DFT results

compound	system	functional	remark	Bader atomic charge q(O) in the electronic ground state [e]	final-state Bader charge of O, including the core-hole charge [e]	adsorbate Bader electron gain in the core-hole state (overstates charge transfer)
amorphous SiO₂ surface with Si-CH₃ species at an areal density of 4.1 nm⁻²	O atom (in OH; bonded to H, and to C of the surface; donating an H bond to O) of reacted O3 (split into CH3O (with CH3 from the slab, with no bond to the surface) and O2 (on C and Si)), coverage = 0.69/nm2	r2SCAN on r2SCAN+rVV10 geometries	one small patch, and a learned potential made the glass; other products may be lower	-1.21	-0.75	0.21